{"formula": "an isolated pair of neutral B and F atoms", "case": "lowest electronic state found, relative to the separate atoms", "xc": "scalar-relativistic Hartree-Fock", "remark": "not checked against measurements", "pair interaction energy at an interatomic distance of 0.05 Å [eV]": 9369.0, "pair interaction energy at an interatomic distance of 0.07 Å [eV]": 6011.1, "pair interaction energy at an interatomic distance of 0.1 Å [eV]": 3618.2, "pair interaction energy at an interatomic distance of 0.125 Å [eV]": 2556.2, "pair interaction energy at an interatomic distance of 0.15 Å [eV]": 1880.1, "pair interaction energy at an interatomic distance of 0.2 Å [eV]": 1103.3}
{"formula": "pair of neutral Kr and Cd atoms in vacuum", "case": "lowest-energy state found, with respect to the isolated atoms", "xc": "scalar-relativistic r2SCAN", "remark": "not checked against measurements", "pair interaction energy at an interatomic distance of 3.5 Å [eV]": 0.040}
{"formula": "isolated system of two neutral cesium atoms", "case": "lowest-energy state found, with respect to the isolated atoms", "xc": "scalar-relativistic ωB97M-V", "remark": "not checked against measurements", "pair interaction energy at an interatomic distance of 1.4 Å [eV]": 98.75, "pair interaction energy at an interatomic distance of 1.5 Å [eV]": 73.70, "pair interaction energy at an interatomic distance of 1.6 Å [eV]": 55.34, "pair interaction energy at an interatomic distance of 1.8 Å [eV]": 29.87, "pair interaction energy at an interatomic distance of 2 Å [eV]": 16.36, "pair interaction energy at an interatomic distance of 2.2 Å [eV]": 8.995}
{"formula": "isolated system of two neutral barium atoms", "case": "lowest-energy state found, with respect to the isolated atoms", "xc": "scalar-relativistic ωB97M-V", "remark": "not checked against measurements", "pair interaction energy at an interatomic distance of 2.4 Å [eV]": 3.851, "pair interaction energy at an interatomic distance of 2.6 Å [eV]": 2.149, "pair interaction energy at an interatomic distance of 2.8 Å [eV]": 1.358, "pair interaction energy at an interatomic distance of 3 Å [eV]": 1.005, "pair interaction energy at an interatomic distance of 3.25 Å [eV]": 0.843}